DFT results

## zero-bias junction of w-Al$_{0.67}$Sc$_{0.33}$N(0001) with Ti-terminated TiN(111) on both sides, 8 cation planes thick, ordered alloy with zigzag chains of the rarer cation, rock-salt TiN strained to fit the film, abrupt single-domain model, with W in place of the metal of the electrode's first plane at its top interface, at the bottom electrode
r²SCAN+rVV10 results
remark: this method missed its lab check; the electrode is strained by up to 5.6%; an electrode reconstructed; includes any change in the interface's bonding
electron barrier change ΔΦ$_n$ upon polarization switching (away from the electrode minus toward it): -1.03 eV
λ$_{eff}$ of the electrode/film interface: -0.040 Å